MoCl3⁺ formation from gas-phase MoFCl3 (e⁻ + MoFCl3 → MoCl3⁺ + F + 2e⁻) / r²SCAN-D4//ωB97X-D3(BJ) (remark: not checked against measurements) / thermochemical threshold energy at 0 K: 13.64 eV
elementary step RuHCl3* + * → RuCl3* + H* on Ru(0001) / rev-vdW-DF2 (remark: this method puts whole depositions too far uphill) / reaction energy (each species adsorbed separately): 0.18 eV
dissociative electron attachment to gas-phase IrO2I yielding O⁻ and IrOI / ωB97M-V//ωB97X-D3(BJ) (remark: not checked against measurements; unsure, as CCSD(T) disagrees; includes a large, rough spin-orbit shift; a ground state's spin is unsure; spin-contaminated) / thermochemical threshold energy at 0 K: 3.47 eV
baddeleyite (ZrO2), Ge-O pair (Ge_{Zr}–O_{i}), charge 0, on the O site with 4 Zr at 2.15 to 2.27 Å, atom: Ge with 5 O at 1.82 to 1.93 Å, part of the defect / HSE06 ΔSCF on r²SCAN geometries (remark: such values missed their lab check) / core-level Ge 2p binding-energy shift (relative to Ge on Zr's site at charge 0): 0.03 eV
clean (110) surface of molybdenum, reaction TaCl5 → TaCl2* + Cl* + Cl* + Cl* (in which further bonds part too), at a gas pressure of 10 Pa, in a 1.12 nm² simulation cell / transition-state theory on r²SCAN+rVV10 (remark: this method missed its lab check on sticking probabilities; a higher saddle may lie on the way; an upper limit; no saddle was found; other bonds change too) / log10 of the net rate per site in s⁻¹, ignoring competing reactions (150 °C): 4.1 / log10 of the net rate per site in s⁻¹, ignoring competing reactions (250 °C): 4.1 / log10 of the net rate per site in s⁻¹, ignoring competing reactions (350 °C): 4.0 / log10 of the net rate per site in s⁻¹, ignoring competing reactions (450 °C): 4.0
H–He pair (neutral atoms, isolated), state: lowest found, energy reference: free atoms / scalar-relativistic Hartree-Fock (remark: not checked against measurements) / interaction energy (0.6 Å apart): 6.588 eV / interaction energy (0.7 Å apart): 4.935 eV / interaction energy (0.8 Å apart): 3.768 eV / interaction energy (0.9 Å apart): 2.887 eV / interaction energy (1 Å apart): 2.207 eV / interaction energy (1.1 Å apart): 1.679 eV
gaseous La(iPrCp)2, name: bis(isopropylcyclopentadienyl)lanthanum / ωB97M-V//ωB97X-D3(BJ) (remark: not checked against measurements) / vertical ionization energy: 4.33 eV / adiabatic ionization energy (the cation is rearranged): 4.03 eV
bare, unpassivated (110) RuAl, surface Al atom (bonded to 6 Ru and 3 Al, and to 2 C and Co of the adsorbate; 0.2 Å below the adsorbate-free surface's top heavy atom) beside intact adsorbed CoCp(CO)2, 1.00 nm⁻² coverage / PBEsol ΔSCF on r²SCAN+rVV10 geometries (remark: its lab check passed, but had no case like this) / core-level Al 2p3/2 binding-energy shift (relative to the substrate's own line): 0.64 eV